compound; symmetry; system; theory; remark; result; measured
IrRuMoO₆; P3m1; biaxial ε_∥ = +0.5%, (0001) plane; PBEsol; -; "density of states within about 0.2 eV of the Fermi level 0.280 states/eV per atom; spin polarisation near the Fermi level -3.59 %; largest spin moment on one atom 1.242 μB; energy relative to the unstrained cell 0.769 meV/atom; mean in-plane stress, positive in tension 2.633 GPa"; -
Mo₂Nb₃TaC₃; P3m1; -; r2SCAN; -; formation energy -0.49 eV per atom; -
RuHfIBr₅; Cm; -; rVV10; -; volume 30.1 Å³ per atom; -
Al₃P₂As; P3m1; at a pressure of 2 GPa; r2SCAN; without LO-TO splitting; highest zone-center phonon frequency 456 cm⁻¹; -
NbPd2Zn3; P4mm; -; HSE06; -; calculated band gap 0.00 eV; -
Sn₂HfS₃Se₃; P3m1; -; rVV10; -; lowest optical phonon at the zone centre (negative if imaginary) 19.58 cm⁻¹; -
AlGa₂As₂Sb₅; R3m; -; r2SCAN; -; formation energy 0.01 eV per atom; -
PdFe₄Cr; F4̄3m; -; HSE06; -; net magnetic moment 2.72 μB per atom; -
In₂Cu₆N; Fm3̄m; -; PET-OMat-S (machine-learned potential); -; "longitudinal speed of sound in a polycrystal 4.119 km/s; transverse speed of sound in a polycrystal 1.726 km/s; elastic Debye temperature 243.7 K"; -
calcium orthostannate; Pnma; -; evGW0@PBEsol; -; calculated band gap 4.60 eV; Ca2SnO4 (Pbam): band gap 5.05 eV
SnGeSi; P3m1; biaxial ε_∥ = -1%, (0001) plane; r2SCAN; without LO-TO splitting; highest zone-center phonon frequency 458 cm⁻¹; -
AlIn₄P₂Sb₃; R3m; -; BEEF-vdW; -; "shear modulus (Hill average) 22.16 GPa; Young's modulus (Hill average) 56.78 GPa; elastic constant C11 75.80 GPa; elastic constant C12 29.25 GPa; elastic constant C13 23.15 GPa; elastic constant C33 86.07 GPa"; -